Computed values

Y$_2$Pt$_6$Si (R-3m) by PET-OMAD-S (machine-learned potential) => volume 17.2 Å^3/atom